How well do first-principles methods describe γ′-Ni3Al (Pm-3m)?

Formation energy
- measured: -37.5 kcal/mol, or -0.407 eV/atom (formation enthalpy, L1_2)
- measured: -153.1 kJ/mol, or -0.3967 eV/atom (formation enthalpy)
- calculated, PBE0: -0.479 eV/atom
- calculated, AM05: -0.443 eV/atom
- calculated, r2SCAN meta-GGA: -0.424 eV/atom
- calculated, revTPSS: -0.429 eV/atom
- calculated, vdW-DF2: -0.419 eV/atom
- calculated, OFR2: -0.428 eV/atom
- calculated, DFT (PBE): -0.431 eV/atom
- calculated, PET-OMat-S (machine-learned potential): -0.433 eV/atom
- calculated, DFT-LDA: -0.473 eV/atom
- calculated, HSE06+D3: -0.513 eV/atom
- calculated, SevenNet-0 (machine-learned potential): -0.445 eV/atom
- calculated, HSE06 hybrid DFT: -0.471 eV/atom
- calculated, DFT (PBEsol): -0.445 eV/atom
- calculated, PBE+D3: -0.456 eV/atom

Young's modulus
- measured: 203.1 GPa (polycrystal, 298 K)
- measured: 200 GPa
- calculated, rVV10: 223 GPa
- calculated, DFT-LDA: 251 GPa
- calculated, EAM (force field): 115.8 GPa
- calculated, SevenNet-0 (machine-learned potential): 183.7 GPa
- calculated, DFT (PBEsol): 248.8 GPa
- calculated, HSE06 hybrid DFT: 223.1 GPa
- calculated, revPBE: 218 GPa
- calculated, vdW-DF3-opt2: 234 GPa
- calculated, r2SCAN meta-GGA: 261 GPa
- calculated, OFR2: 258 GPa
- calculated, HSE03: 217.5 GPa
- calculated, DFT (PBE): 222.2 GPa
- calculated, LAK: 230 GPa
- calculated, PBE0: 234 GPa

Cohesive energy
- measured: 4.62 eV per atom (L1_2)
- calculated, r²SCAN+rVV10: 5.04 eV/atom
- calculated, DFT (PBE): 4.86 eV/atom
- calculated, RPA, on the r²SCAN structure: 4.43 eV/atom
- calculated, the RPA on formation and cohesion (on r²SCAN's orbitals): 4.43 eV/atom
- calculated, r2SCAN meta-GGA: 4.81 eV/atom

Shear modulus
- measured: 77.3 GPa (L1_2)
- measured: 77.8 GPa (L1_2)
- calculated, SevenNet-0 (machine-learned potential): 69.54 GPa
- calculated, DFT (PBE): 85.79 GPa
- calculated, r²SCANh: 103 GPa
- calculated, optB88-vdW: 84.1 GPa
- calculated, HSE03: 83.87 GPa
- calculated, AM05: 97.6 GPa
- calculated, HSE06 hybrid DFT: 86.12 GPa
- calculated, OFR2: 99.4 GPa
- calculated, DFT-LDA: 95.6 GPa
- calculated, r2SCAN meta-GGA: 102 GPa
- calculated, r²SCAN+D4: 105 GPa
- calculated, PBE0: 90.9 GPa
- calculated, DFT (PBEsol): 95.92 GPa
- calculated, MS2: 108 GPa

Lattice constant a
- measured: 3.589 Å (L1_2, 298 K)
- measured: 3.57 Å (γ')
- measured: 3.56 Å (L12, no ternary addition)
- calculated, vdW-DF2: 3.644 Å
- calculated, revPBE+D3: 3.506 Å
- calculated, DFT (PBE): 3.566 Å
- calculated, HSEsol: 3.507 Å
- calculated, HSE06 hybrid DFT: 3.542 Å
- calculated, r2SCAN meta-GGA: 3.526 Å
- calculated, B3LYP: 3.575 Å
- calculated, DFT (PBEsol): 3.519 Å
- calculated, PBE0: 3.541 Å
- calculated, DFT-LDA: 3.48 Å
- calculated, r²SCAN+D3: 3.507 Å
- calculated, PBE+D3: 3.524 Å
- calculated, r²SCAN+D4: 3.515 Å
- calculated, rev-vdW-DF2: 3.546 Å